When TaNbTe4 [P-6m2] is calculated with r²SCAN+rVV10, the average volume per atom is 27.8 Å³ per atom.